Within transition-state theory on ωB97M-V//r2SCAN+rVV10, the reaction Si-H* + ZnEt2 → Si-ZnEt* + C2H6 (ligand exchange on a hydrogen-ended surface) on Si0.5Ge0.5(100)-(2×1), with one H on each dimer atom (1.22 nm² cell) (remark: not checked against measurements; one random arrangement of the alloy) is found to have a log10 of the surface reaction rate constant in s⁻¹, starting from the adsorbed state, at 100 °C of -9.3, a log10 of the surface reaction rate constant in s⁻¹, starting from the adsorbed state, at 200 °C of -4.6, a log10 of the surface reaction rate constant in s⁻¹, starting from the adsorbed state, at 300 °C of -1.5 and a log10 of the surface reaction rate constant in s⁻¹, starting from the adsorbed state, at 400 °C of 0.6.
The reaction NH3 → NH2* + H* (dissociative adsorption) on amorphous InGaZnO$_{4}$ with no terminating surface groups (slab area 1.16 nm² per cell) was studied in transition-state theory on rev-vdW-DF2//r2SCAN+rVV10 (remark: r2SCAN+rVV10 missed its lab check on barriers; one patch of a glass that a learned potential made), where its base-10 logarithm of the forward reaction rate constant (s⁻¹) from the adsorbed complex at 100 °C equals 1.6, its base-10 logarithm of the forward reaction rate constant (s⁻¹) from the adsorbed complex at 200 °C equals 3.9, its base-10 logarithm of the forward reaction rate constant (s⁻¹) from the adsorbed complex at 300 °C equals 5.4 and its base-10 logarithm of the forward reaction rate constant (s⁻¹) from the adsorbed complex at 400 °C equals 6.5.
The reaction Si2H6(g) + H* → SiH3* + SiH4(g) (exchange with a surface group; the molecule's Si atom gives one of its own H atoms to the leaving group, and takes the surface's) at a surface Si atom that is rebonded to a step on stepped H-covered Si(001)-(2×1) with SB steps of the rebonded type (periodic surface cell, 4.73 nm²) was studied in transition-state theory on ωB97M-V//r2SCAN+rVV10 (remark: not checked against measurements), where its log10 of the surface reaction rate constant in s⁻¹, starting from the adsorbed state, at 800 °C equals 3.9 and its log10 of the surface reaction rate constant in s⁻¹, starting from the adsorbed state, at 1000 °C equals 5.3.
Within transition-state theory on rev-vdW-DF2//r2SCAN+rVV10, the reaction SiH2Cl* → SiHCl* + H* (decomposition of an adsorbed fragment; the group's H moves to a surface Si atom that is three or more bonds from its site, and its Si atom bonds to a surface Si atom that is two bonds from its site) at the two atoms of one dimer (Si-SiH2Cl and Si-Cl) on otherwise clean Si(001)-2×1, with one P atom in the nearest like top site that isn't bonded to the site (2.36 nm² cell) (remark: r2SCAN+rVV10 missed its lab check on barriers; a bare dimer is flat rather than buckled in some state; a lower path may exist; its electronic state is in doubt) is found to have a lg(k/s⁻¹) at 400 °C of 4.7, a lg(k/s⁻¹) at 600 °C of 6.6, a lg(k/s⁻¹) at 800 °C of 7.7 and a lg(k/s⁻¹) at 1000 °C of 8.5.
The reaction O-InMe2* + H2O + H2O → O-InMe(OH)* + CH4 + H2O (co-reactant's ligand exchange; following O-H* + InMe3 → O-InMe2* + CH4; the grafted In is bonded to one O and one OH of the surface) on α-cristobalite SiO2(101) with 4.9 single silanols per nm² (1.63 nm² cell) was studied in transition-state theory on r2SCAN+rVV10 (remark: this method missed its lab check on barriers), where its log10 of the surface reaction rate constant in s⁻¹, starting from the adsorbed state, at 100 °C equals -0.9, its log10 of the surface reaction rate constant in s⁻¹, starting from the adsorbed state, at 200 °C equals 2.0, its log10 of the surface reaction rate constant in s⁻¹, starting from the adsorbed state, at 300 °C equals 3.9 and its log10 of the surface reaction rate constant in s⁻¹, starting from the adsorbed state, at 400 °C equals 5.3.
The reaction Mg(C5H5)2(g) + NH2* → NH(MgC5H5)* + C5H6(g) (exchange with a surface group; the two bonds swap partners) at a surface Al atom on otherwise H-covered AlN(0001) (H on three top atoms in four, a neighbouring Al bears H, 1.00 nm² cell) was studied in transition-state theory on rev-vdW-DF2//r2SCAN+rVV10 (remark: not checked against measurements; the surface rearranged as it relaxed), where its log10(k/s⁻¹) from an intermediate at 1100 °C equals 7.5, its log10(k/s⁻¹) from an intermediate at 1350 °C equals 8.4 and its log10(k/s⁻¹) from an intermediate at 1600 °C equals 9.1.
The reaction O-H* + O-Hf(NEt2)3* → (O)2Hf(NEt2)2* + HNEt2 (later ligand exchange; following O-H* + Hf(NEt2)4 → O-Hf(NEt2)3* + HNEt2; the grafted Hf is bonded to two O of the surface) on hydroxylated monoclinic HfO$_{2}$($\bar{1}$11) with 2.3×10¹⁴ cm⁻² terminal and 2.3×10¹⁴ cm⁻² bridging OH groups (periodic surface cell, 1.31 nm²) was studied in transition-state theory on HSE06-D3(BJ)//r2SCAN+rVV10 (remark: r2SCAN+rVV10 missed its lab check on barriers; a higher saddle may lie on the way; the products lie above the transition state), where its lg(k/s⁻¹) at 100 °C equals 4.0, its lg(k/s⁻¹) at 200 °C equals 5.9, its lg(k/s⁻¹) at 300 °C equals 7.1 and its lg(k/s⁻¹) at 400 °C equals 8.0.
The etch step *TiF2 + *O + HF(g) + HF(g) → *TiF2-F + *O-H + HF(g) (HF splitting its H-F bond over TiF2 and O, with a second HF as the proton's relay) on fluorinated rutile TiO2(110), with 5.2 terminal F and 5.2 bridging F per nm² (at a site where one Ti atom starts bonded to O at 1.86, O at 1.90, O at 1.90, O at 2.02, F at 1.97, F at 1.97 Å, 1.15 nm² cell) was studied in transition-state theory on rev-vdW-DF2//r2SCAN+rVV10 (remark: not checked against measurements; sensitive to the slab's thickness; the surface is metastable, as it has a lower form), where its log10 of the surface reaction rate constant in s⁻¹ at 25 °C, from the adsorbed state equals -7.3, its log10 of the surface reaction rate constant in s⁻¹ at 250 °C, from the adsorbed state equals 0.2 and its log10 of the surface reaction rate constant in s⁻¹ at 600 °C, from the adsorbed state equals 4.1.
The reaction MoO2Cl* → MoO2* + Cl* (further dissociation; following MoO2Cl2 → MoO2Cl* + Cl*; the grafted Mo is bonded to four Co of the surface) on clean cobalt (0001) surface (periodic surface cell, 0.84 nm²) was studied in transition-state theory on r2SCAN+rVV10 (remark: not checked against measurements), where its lg(k/s⁻¹) at 100 °C equals 5.1, its lg(k/s⁻¹) at 200 °C equals 6.7, its lg(k/s⁻¹) at 300 °C equals 7.7 and its lg(k/s⁻¹) at 400 °C equals 8.4.
Within transition-state theory on HSE06-D3(BJ)//r2SCAN+rVV10, the etch step (*N)2(*NH)SnF + HF(g) + H2O(g) → (*N)2SnF2···*NH2 + H2O(g) (HF adding across the Sn-N back bond (to *NH), with H2O as the proton's relay; Sn in place of the reacting Si atom) on β-Si3N4(0001) with 6.0 NH2 and 6.0 NH per nm² (1.50 nm² cell) (remark: r2SCAN+rVV10 missed its lab check on barriers; a lower path may exist) is found to have a log10 k (k in s⁻¹, reaction from the adsorbed state, 25 °C) of -5.6, a log10 k (k in s⁻¹, reaction from the adsorbed state, 250 °C) of 1.7 and a log10 k (k in s⁻¹, reaction from the adsorbed state, 600 °C) of 5.7.
The ligand transfer F* + AlCl(CH3)2 → Cl* + AlF(CH3)2, which hands Cl to a top Ga atom (originally bonded to 3 F and 2 O; already with 1 Cl in place of as many F) on fluorinated β-Ga$_{2}$O$_{3}$(010) with 11.6 F/nm² (1.37 nm^2 surface supercell) was studied in transition-state theory on r2SCAN+rVV10 (remark: this method missed its lab check on barriers; a higher saddle may lie on the way; the products lie above the transition state; the surface is metastable, as it has a lower form), where its log10 of the surface reaction rate constant in s⁻¹ at 150 °C, from the adsorbed state equals 6.8, its log10 of the surface reaction rate constant in s⁻¹ at 250 °C, from the adsorbed state equals 7.9 and its log10 of the surface reaction rate constant in s⁻¹ at 350 °C, from the adsorbed state equals 8.7.
Within transition-state theory on HSE06-D3(BJ)//r2SCAN+rVV10, the reaction Cl* + H* → HCl(g) (recombinative desorption) at neighbouring atoms of two dimers in one row (Si-Cl and C-H) on clean Si(001)-(2×1) apart from the reaction site (periodic surface cell, 2.36 nm²) (remark: r2SCAN+rVV10 missed its lab check on barriers; a higher saddle may lie on the way; a state with two lone dangling bonds may have a lower, spin-polarized form; other bonds change too; the products lie above the transition state; the surface rearranged as it relaxed) is found to have a lg(k/s⁻¹) at 400 °C of -4.5, a lg(k/s⁻¹) at 600 °C of -0.2, a lg(k/s⁻¹) at 800 °C of 2.5 and a lg(k/s⁻¹) at 1000 °C of 4.3.
The reaction Mo(CO)6 → Mo(CO)5* + CO* (dissociative adsorption) on bare Al(111) (1.10 nm² cell) was studied in transition-state theory on rev-vdW-DF2//r2SCAN+rVV10 (remark: r2SCAN+rVV10 missed its lab check on barriers), where its log10 of the surface reaction rate constant in s⁻¹, starting from the adsorbed state, at 300 °C equals 6.2 and its log10 of the surface reaction rate constant in s⁻¹, starting from the adsorbed state, at 400 °C equals 7.1.
The reaction O-H* + HfCl4 → O-HfCl3* + HCl (first ligand exchange) on hydroxylated α-Al2O3(0001), with 5.1 terminal OH and 5.1 bridging OH per nm² (1.37 nm² cell) was studied in transition-state theory on rev-vdW-DF2//r2SCAN+rVV10 (remark: r2SCAN+rVV10 missed its lab check on barriers; a higher saddle may lie on the way; other bonds change too), where its base-10 logarithm of the forward reaction rate constant (s⁻¹) from the adsorbed complex at 100 °C equals -5.5, its base-10 logarithm of the forward reaction rate constant (s⁻¹) from the adsorbed complex at 200 °C equals -1.8, its base-10 logarithm of the forward reaction rate constant (s⁻¹) from the adsorbed complex at 300 °C equals 0.6 and its base-10 logarithm of the forward reaction rate constant (s⁻¹) from the adsorbed complex at 400 °C equals 2.3.
The reaction Ga(C2H5)3(g) → Ga(C2H5)2* + C2H5* (dissociative adsorption; Ga(C2H5)2 goes to the P atom and C2H5 to the In atom) at the two atoms of one dimer (bare In and bare P) on clean mixed-dimer InP(001)-(2×4) surface (periodic surface cell, 2.77 nm²) was studied in transition-state theory on rev-vdW-DF2//r2SCAN+rVV10 (remark: r2SCAN+rVV10 missed its lab check on barriers; a lower path may exist), where its log10 of the surface reaction rate constant in s⁻¹, starting from the adsorbed state, at 400 °C equals 9.4, its log10 of the surface reaction rate constant in s⁻¹, starting from the adsorbed state, at 550 °C equals 10.1 and its log10 of the surface reaction rate constant in s⁻¹, starting from the adsorbed state, at 700 °C equals 10.5.
Within transition-state theory on rev-vdW-DF2//r2SCAN+rVV10, the etch step (*Ge)GeCl3 → *GeCl + GeCl2(g) (GeCl2 leaving; once the site has reacted with 2 HCl) on mono-Cl-terminated Ge(100)-(2×1) (one Cl bonded to each dimer atom) (1.28 nm^2 surface supercell) (remark: r2SCAN+rVV10 missed its lab check on barriers; includes the strain of a crowded layer) is found to have a log10[k(25 °C)/s⁻¹] for crossing the barrier of 1.4, a log10[k(250 °C)/s⁻¹] for crossing the barrier of 6.5 and a log10[k(600 °C)/s⁻¹] for crossing the barrier of 9.2.
The reaction As (adatom) + Si (top layer) → As (top layer) + Si (adatom) (an adatom's exchange into the top layer) on clean strained Si(001)-(2×1), ε$_{∥}$ = +3.0% (periodic surface cell, 2.51 nm²) was studied in transition-state theory on r2SCAN+rVV10 (remark: not checked against measurements; a bare dimer is flat rather than buckled in some state; a structure isn't fully relaxed; its electronic state is in doubt; on this stretched face a flat dimer may be lower), where its lg(k/s⁻¹) at 400 °C equals 4.5, its lg(k/s⁻¹) at 600 °C equals 6.5, its lg(k/s⁻¹) at 800 °C equals 7.7 and its lg(k/s⁻¹) at 1000 °C equals 8.6.